DFT results

With rev-vdW-DF2, we obtain for solid C12H36ClN2SbSi4 (SMILES C[Si](C)(C)[N]([Sb]([Cl])[N]([Si](C)(C)C)[Si](C)(C)C)[Si](C)(C)C) (molecular solid crystallizing in P21/c, primitive cell containing 4 formula units) a shortest intermolecular Sb···H distance of 3.18 Å.